First-principles data

When monolayer In$_2$S$_3$ in the α-In$_2$Se$_3$ structure (at -1% biaxial strain, uniform polarization reversal at fixed lattice, starting with the fourfold metal below and sixfold above, s is the path length over all atoms) is calculated with r²SCAN+rVV10 (remark: not checked against measurements), the electrostatic potential discontinuity Δφ(s = 2.94 Å), upper vacuum minus lower is -0.09 V, the electrostatic potential discontinuity Δφ(s = 3.35 Å), upper vacuum minus lower is 0.21 V, the electrostatic potential discontinuity Δφ(s = 3.76 Å), upper vacuum minus lower is 0.64 V, the electrostatic potential discontinuity Δφ(s = 4.29 Å), upper vacuum minus lower is 1.15 V, the electrostatic potential discontinuity Δφ(s = 4.71 Å), upper vacuum minus lower is 1.42 V and the electrostatic potential discontinuity Δφ(s = 5.22 Å), upper vacuum minus lower is 1.62 V.